zinc-blende InP [F-43m], -1% biaxial strain in the (001) plane
functional: DFT-PBE
E_strained − E_unstrained: 1.428 meV atom⁻¹
mean in-plane stress σ∥ (positive = tensile): -0.869 GPa

ZrSnS3Se [P3m1], (0001)-plane biaxial strain: -3.6%, cell clamped out of plane
functional: MACE-MPA-0+D3(BJ) (machine-learned potential)
E_strained − E_unstrained: 33.23 meV atom⁻¹
mean in-plane stress σ∥ (positive = tensile): -6.976 GPa

ordered In0.5Al0.5N [P3m1], uniaxially strained by +2% along [0001]
functional: PET-OMat-S (machine-learned potential)
E_strained − E_unstrained: 4.639 meV atom⁻¹
uniaxial stress σ (positive in tension): 5.603 GPa

magnesium selenate [Cmcm], under biaxial strain of +3% in the (001) plane
functional: DFT-PBE
E_strained − E_unstrained: 10.86 meV atom⁻¹
mean in-plane stress σ∥ (positive = tensile): 4.630 GPa